Simulation summary

Within ωB97X-D3(BJ), the reactant-side complex (gas-phase protolysis, TiBr4 + HCOOH → Ti(HCOO)Br3 + HBr) (multiplicity = 1) is found to have a Ti-Br distance (bond that the reaction breaks) of 2.40 Å, a Ti-Br Mayer bond order (bond that the reaction breaks) of 0.96, a H-O distance (bond that the reaction breaks) of 0.99 Å, a H-O Mayer bond order (bond that the reaction breaks) of 0.89, a Ti-O distance (bond that the reaction forms) of 2.19 Å and a Ti-O Mayer bond order (bond that the reaction forms) of 0.29.